Simulation summary

the study of doping limits (r2SCAN, against HSE06's band edges) run on tetragonal Zn2SnSiAs4 [I-4] finished: n-type doping limit below the CBM = 0.19 eV, p-type doping limit above the VBM = -0.21 eV, lower of the two doping limits, each measured into the gap from its band edge = -0.21 eV
r2SCAN+rVV10 run on trigonal AlSiCN [P3m1] (remark: no self-trapped carrier was found) finished: stabilisation energy of the self-trapped hole relative to the delocalised hole = 0.00 eV
band alignment in G0W0 (on r2SCAN's bands) run on monoclinic LiNO2·H2O [P21/c], (100)-oriented surface finished: ionization energy (G0W0) = 8.92 eV, E_vac − E_CBM (G0W0, most stable face) = 1.45 eV
r2SCAN+U run on orthorhombic Ba2Fe6O11 [Pnnm] finished: ρ = 4.88 g cm⁻³, E_hull (compound itself excluded from the hull) = 10 meV per atom
r2SCAN+rVV10 run on rhombohedral Ca2Zn6Al [R-3m] finished: enthalpy of formation = -0.26 eV per atom
r2SCAN run on orthorhombic Ta2Ni3Ru3 [Pmmm] finished: enthalpy of formation = -0.30 eV per atom
r2SCAN+rVV10 run on tetragonal Si3As4 [I-42m] finished: calculated min. direct gap = 0.82 eV
an optimally tuned hybrid (PBE-based, with a spin-orbit correction) run on Ba2Bi2O5 [P21/c] finished: calculated band gap indirectness (E_dir − E_g) from the optimally tuned hybrid = 0.05 eV
r2SCAN run on monoclinic YGa3N4 [Cm] finished: ε_∞ (r2SCAN) = 6.12
r2SCAN+U+rVV10 run on monoclinic AgVI3 [C2/m] (remark: the magnetic order is undecided) finished: magnetic moment per atom = 0.00 μB/atom
r2SCAN+rVV10 run on arsenopyrite-type RhSb2 finished: shear modulus G = 70 GPa, Young modulus = 175 GPa
r2SCAN run on cubic KTaO3 [Pm-3m], (100)-oriented surface finished: surface energy σ = 0.91 J/m²
rev-vdW-DF2 run on Sb2Se2S [R3m] finished: enthalpy of formation = -0.25 eV per atom
r2SCAN+U run on ZnMnTi2O6 [R3], (01-12) surface, on: anion finished: adsorption energy of atomic hydrogen on a surface anion = 0.08 eV
r2SCAN run on tetragonal KSrBiWO6 [P42/nnm] finished: ρ = 6.97 g cm⁻³, E_hull (compound itself excluded from the hull) = 81 meV per atom, E_coh = 5.26 eV per atom
HSE06 run on orthorhombic Ag2CuSbS4 [Pmn21] finished: calculated min. direct gap = 1.04 eV, calculated energy gap including spin-orbit interaction = 1.04 eV, ρ = 4.82 g cm⁻³, E_hull (compound itself excluded from the hull) = 13 meV per atom